Computed values

crystal, space group, case, functional, remark, result
Au(SeO3)Br, P-1, -, r2SCAN+rVV10, -, mean energy of the longitudinal polar phonons 45 meV
ZnInAlTe4, I-4, -, DFT-r2SCAN, -, formation energy -0.54 eV per atom
HfSnO4, P2/c, -, DFT-r2SCAN, -, mean surface energy of the equilibrium shape 1.48 J/m²; share of the equilibrium shape on its main form of face 29 %; flatness of the equilibrium shape 1.049; elongation of the equilibrium shape 1.09; sphericity of the equilibrium shape 0.93; formation energy of a 5 nm particle -2.662 eV per atom
PrRh2Zn4 (110), P4_2/mnm, -, DFT-r2SCAN, -, surface energy 1.23 J/m²
Ba2YMn3O8, P4/mmm, -, DFT-r2SCAN, the magnetic order is undecided, largest atomic moment 3.47 μB; magnetisation 0.00 T; size of the spin polarisation at Fermi level 0.00 %; lead of parallel spins over the best other order -23 meV per magnetic atom
MgAlSiN3, Cc, "neutral vacancy on the N sublattice, nitrogen chemical potential at its upper limit", DFT-r2SCAN, -, formation energy 5.61 eV
FeCo4Ni4, I4/mmm, -, DFT-r2SCAN, -, formation energy -0.02 eV per atom
InAl3Sb4, P-43m, Pd at the Al position, "r2SCAN+rVV10, against HSE06's band edges", -, "defect's donor level, below the conduction-band bottom 1.17 eV; defect's acceptor level, above the valence-band top 0.67 eV; defect's deepest level, from the nearer band edge 0.67 eV"